{"formula": "Pca2₁ HfO2 with 6.25% Er on cation sites, compensated by vacancies on 1.56% of O sites", "case": "(001)-oriented film at +2% epitaxial strain, biaxial, one Hf30Er2O63 special quasirandom structure, uniform switching in which polar layers become spacers and vice versa", "xc": "DFT (LDA)", "remark": "the same calculation in r2SCAN+rVV10 missed its lab check; probably an upper bound; real films switch at far lower fields", "intrinsic Ec from the steepest slope of the path (forward) [MV/cm]": 34.1, "Ec (intrinsic, max. path slope, backward) [MV/cm]": 38.1}
{"formula": "polar Pca2₁ phase of ZrO2 with 12.5 cat.% Y and 6.25 cat.% W", "case": "zero external stress, one special quasi-random Zr26Y4W2O64 cell, domain-wall-free switching with interchange of the spacer and polar layers", "xc": "DFT (LDA)", "remark": "the same calculation in r2SCAN+rVV10 missed its lab check; real films switch at far lower fields", "intrinsic Ec from the steepest slope of the path (forward) [MV/cm]": 9.2, "Ec (intrinsic, max. path slope, backward) [MV/cm]": 9.6}
{"formula": "Pca2₁ Hf0.5Zr0.5O2 with 6.25% Ba on cation sites, compensated by vacancies on 3.12% of O sites", "case": "(001) thin film, in-plane biaxial strain 0%, one Hf15Zr15Ba2O62 quasirandom supercell, homogeneous ferroelectric switching along the Pbcm path in which O²⁻ penetrates the cation planes", "xc": "r²SCAN+rVV10", "remark": "this method missed its lab check; real films switch at far lower fields", "intrinsic Ec from the steepest slope of the path (forward) [MV/cm]": 16.5, "Ec (intrinsic, max. path slope, backward) [MV/cm]": 16.8}
{"formula": "polar orthorhombic (Pca21) Hf0.5Zr0.5O2 with Sr on 3.12% of the cation sites and compensating vacancies on 1.56% of the O sites", "case": "(111) film at -1% biaxial strain, one quasi-random Zr16Hf15SrO63 cell, uniform polarization reversal with the polar and spacer layers swapping roles", "xc": "r²SCAN+rVV10", "remark": "this method missed its lab check; real films switch at far lower fields", "intrinsic Ec from the steepest slope of the path (forward) [MV/cm]": 11.1, "Ec (intrinsic, max. path slope, backward) [MV/cm]": 8.7}
{"formula": "HfO2 (polar orthorhombic, No. 29) doped with Al on 3.12% of cation sites and H on 1.56% of anion sites", "case": "zero external stress, one special quasi-random Hf31AlO63H cell, domain-wall-free switching with interchange of the spacer and polar layers", "xc": "DFT (r2SCAN)", "remark": "the same calculation in r2SCAN+rVV10 missed its lab check; another path to the same state is lower; real films switch at far lower fields", "intrinsic Ec from the steepest slope of the path (forward) [MV/cm]": 16.4, "Ec (intrinsic, max. path slope, backward) [MV/cm]": 13.6}
{"formula": "Pca2₁ ZrO2 with 6.25% La on cation sites, compensated by vacancies on 1.56% of O sites", "case": "(001) thin film, in-plane biaxial strain -1%, one Zr30La2O63 quasirandom supercell, homogeneous ferroelectric switching along the Pbcm path in which O²⁻ penetrates the cation planes", "xc": "DFT-PBEsol", "remark": "the same calculation in r2SCAN+rVV10 missed its lab check; real films switch at far lower fields", "intrinsic Ec from the steepest slope of the path (forward) [MV/cm]": 15.1, "Ec (intrinsic, max. path slope, backward) [MV/cm]": 14.3}
{"formula": "wurtzite Al0.75Sc0.25N with Mg on 4.17% of the cation sites and Zr on 4.17% of the cation sites", "case": "stress-free, one quasi-random Al32Sc12Zr2Mg2N48 cell, uniform polarization reversal through the layered hexagonal structure", "xc": "r²SCAN+rVV10", "remark": "this method missed its lab check; real films switch at far lower fields", "intrinsic Ec from the steepest slope of the path (forward) [MV/cm]": 13.2, "Ec (intrinsic, max. path slope, backward) [MV/cm]": 12.0}
{"formula": "polar Pca2₁ phase of HfO2 with 6.25 cat.% La and 6.25 cat.% Nb", "case": "(001) thin film, in-plane biaxial strain 0%, one Hf28La2Nb2O64 quasirandom supercell, homogeneous ferroelectric switching along the Pbcm path in which O²⁻ penetrates the cation planes", "xc": "DFT (r2SCAN)", "remark": "the same calculation in r2SCAN+rVV10 missed its lab check; real films switch at far lower fields", "intrinsic Ec from the steepest slope of the path (forward) [MV/cm]": 17.9, "Ec (intrinsic, max. path slope, backward) [MV/cm]": 17.1}
{"formula": "Pca2₁ Hf0.5Zr0.5O2 with 3.12% Be on cation sites, compensated by vacancies on 1.56% of O sites", "case": "(111) thin film, in-plane biaxial strain -2%, one Zr16Hf15BeO63 quasirandom supercell, homogeneous ferroelectric switching with the path passing through the tetragonal polymorph", "xc": "DFT (r2SCAN)", "remark": "the same calculation in r2SCAN+rVV10 missed its lab check; the tetragonal structure is distorted; real films switch at far lower fields", "intrinsic Ec from the steepest slope of the path (forward) [MV/cm]": 14.0, "Ec (intrinsic, max. path slope, backward) [MV/cm]": 7.0}
{"formula": "Pca2₁ ZrO2 with 12.5% Sc on cation sites, compensated by vacancies on 3.12% of O sites", "case": "(111)-oriented film at 0% epitaxial strain, biaxial, one Zr28Sc4O62 special quasirandom structure, uniform switching in which polar layers become spacers and vice versa", "xc": "r²SCAN+rVV10", "remark": "this method missed its lab check; the polar phase is strongly distorted; real films switch at far lower fields", "intrinsic Ec from the steepest slope of the path (forward) [MV/cm]": 7.8, "Ec (intrinsic, max. path slope, backward) [MV/cm]": 3.4}
{"formula": "wurtzite AlN alloyed with In and Y at 16.7% and 16.7% of the cation sites, respectively", "case": "zero external stress, single Al32In8Y8N48 SQS cell, concerted ferroelectric switching via layered hexagonal geometry", "xc": "r²SCAN+rVV10", "remark": "this method missed its lab check; real films switch at far lower fields", "intrinsic Ec from the steepest slope of the path (forward) [MV/cm]": 27.9, "Ec (intrinsic, max. path slope, backward) [MV/cm]": 28.5}
{"formula": "Pca2₁ HfO2 with 6.25% La on cation sites, compensated by vacancies on 1.56% of O sites", "case": "(001)-oriented film at -3% epitaxial strain, biaxial, one Hf30La2O63 special quasirandom structure, uniform switching in which polar layers become spacers and vice versa", "xc": "r²SCAN+rVV10", "remark": "this method missed its lab check; real films switch at far lower fields", "intrinsic Ec from the steepest slope of the path (forward) [MV/cm]": 15.2, "Ec (intrinsic, max. path slope, backward) [MV/cm]": 8.5}
{"formula": "polar orthorhombic (Pca21) Hf0.5Zr0.5O2 with Sc on 12.5% of the cation sites and compensating vacancies on 3.12% of the O sites", "case": "(111) film at +2% biaxial strain, one quasi-random Hf14Zr14Sc4O62 cell, uniform polarization reversal through the tetragonal structure", "xc": "DFT-PBEsol", "remark": "the same calculation in r2SCAN+rVV10 missed its lab check; the polar phase is strongly distorted; real films switch at far lower fields", "intrinsic Ec from the steepest slope of the path (forward) [MV/cm]": 3.0, "Ec (intrinsic, max. path slope, backward) [MV/cm]": 3.2}
{"formula": "wurtzite GaN alloyed with Mg and Zr at 16.7% and 16.7% of the cation sites, respectively", "case": "(0001) epitaxial film, biaxial strain of -2%, alloy modelled by one Ga32Mg8Zr8N48 SQS, spatially uniform P reversal passing through hexagonal BN-like layers", "xc": "DFT (r2SCAN)", "remark": "the same calculation in r2SCAN+rVV10 missed its lab check; real films switch at far lower fields", "intrinsic Ec from the steepest slope of the path (forward) [MV/cm]": 34.7, "Ec (intrinsic, max. path slope, backward) [MV/cm]": 34.8}
{"formula": "Hf0.5Zr0.5O2 (polar orthorhombic, No. 29) doped with Gd on 12.5% of cation sites and F on 6.25% of anion sites", "case": "stress-free, one Hf14Zr14Gd4O60F4 SQS, homogeneous ferroelectric reversal along the tetragonal-mediated path", "xc": "DFT-PBEsol", "remark": "the same calculation in r2SCAN+rVV10 missed its lab check; the tetragonal structure is distorted; real films switch at far lower fields", "intrinsic Ec from the steepest slope of the path (forward) [MV/cm]": 14.9, "Ec (intrinsic, max. path slope, backward) [MV/cm]": 11.3}
{"formula": "wurtzite AlN alloyed with Zn and Ti at 16.7% and 16.7% of the cation sites, respectively", "case": "(0001) epitaxial film, biaxial strain of -3%, alloy modelled by one Al32Zn8Ti8N48 SQS, spatially uniform P reversal passing through hexagonal BN-like layers", "xc": "DFT (r2SCAN)", "remark": "the same calculation in r2SCAN+rVV10 missed its lab check; real films switch at far lower fields", "intrinsic Ec from the steepest slope of the path (forward) [MV/cm]": 45.4, "Ec (intrinsic, max. path slope, backward) [MV/cm]": 43.5}